DFT results

ZnNi<sub>2</sub>Mo (P4/mmm) by HSE06 => elastic Debye temperature 471.1 K
GaIn<sub>4</sub>As<sub>5</sub> (Imm2) by PBEsol => elastic Debye temperature 252.0 K
SnCr<sub>2</sub> (I4/mmm) by r2SCAN => elastic Debye temperature 448.9 K
Na<sub>8</sub>SeO<sub>3</sub> (Pm-3m) by PET-OMAD-S (machine-learned potential) => elastic Debye temperature 374.7 K
SrN<sub>3</sub>Cl (P2<sub>1</sub>/m) by SevenNet-0 (machine-learned potential) => elastic Debye temperature 318.6 K
magnesium selenide (Cmc2<sub>1</sub>) by PET-OMAD-S (machine-learned potential) => elastic Debye temperature 210.4 K
Cd<sub>2</sub>BaF<sub>6</sub> (Immm) by PBEsol => elastic Debye temperature 234.9 K
Ba<sub>4</sub>N<sub>2</sub>HI (R-3m) by HSE06 => elastic Debye temperature 205.9 K
Pd<sub>3</sub>CuW<sub>2</sub> (Pmm2) by PBEsol => elastic Debye temperature 371.6 K
Zn<sub>4</sub>BeSSe<sub>4</sub> (R3m) by HSE06 => elastic Debye temperature 313.6 K
CaYTeSe (R3m) by PBEsol => elastic Debye temperature 287.6 K
WAlGaO<sub>6</sub> (P-31c) by PBEsol => elastic Debye temperature 583.7 K
PdK<sub>2</sub>F<sub>3</sub>Br (Amm2) by PBEsol => elastic Debye temperature 199.7 K
MgLi2SiSe4 (Pmn21) by HSE06 => elastic Debye temperature 250.0 K
Zn<sub>4</sub>HgCdTe<sub>6</sub> (P3m1) by PBEsol => elastic Debye temperature 188.3 K
Al<sub>5</sub>Ir<sub>3</sub> (P2/m) by PBEsol => elastic Debye temperature 314.2 K
Hf3MoIr2 (Cmmm) by HSE06 => elastic Debye temperature 320.5 K
FeCs<sub>2</sub>F<sub>5</sub> (P4/mmm) by MACE-MPA-0+D3(BJ) (machine-learned potential) => elastic Debye temperature 225.4 K
KCs<sub>2</sub>At<sub>3</sub> (P-3m1) by PBEsol => elastic Debye temperature 83.69 K
La3InS6 (R3) by PBEsol => elastic Debye temperature 210.7 K
Sc2In3Ga3N8 (P3m1) by PBEsol => elastic Debye temperature 454.3 K
AlAg<sub>2</sub>F<sub>5</sub> (Immm) by PBEsol => elastic Debye temperature 280.2 K
PbHgCs<sub>2</sub>S<sub>4</sub> (C2) by PBEsol => elastic Debye temperature 134.5 K
Li<sub>2</sub>NaH<sub>3</sub>I<sub>2</sub>ClBr<sub>3</sub> (P1) by PBEsol => elastic Debye temperature 119.9 K
In<sub>5</sub>P<sub>2</sub>As<sub>2</sub>Sb (Cm) by PET-OMAD-S (machine-learned potential) => elastic Debye temperature 236.8 K
CuAgAuPd (P4mm) by PBEsol => elastic Debye temperature 245.7 K
HfAlC2 (P4/mmm) by HISS => elastic Debye temperature 515.3 K
Ba3SrN4Br2 (P1) by PBEsol => elastic Debye temperature 234.1 K
In6PSb5 (Pmm2) by PET-OMat-S (machine-learned potential) => elastic Debye temperature 197.2 K
PtSrSb<sub>2</sub> (Cmmm) by HSE06 => elastic Debye temperature 194.0 K
ScCsTe<sub>2</sub> (R-3m) by PBEsol => elastic Debye temperature 193.0 K
CdGe<sub>2</sub>SiP<sub>4</sub> (Fmm2) by PBEsol => elastic Debye temperature 335.1 K